Computed values

r²SCAN run on Ca3SiN (Pm-3m, cubic) finished: n(Si 3p) per atom summed over filled states = 4.0, Si 3p-band center vs. EF (occupied states) = -0.80 eV, n(N 2p) per atom summed over filled states = 4.9, N 2p-band center vs. EF (occupied states) = -1.36 eV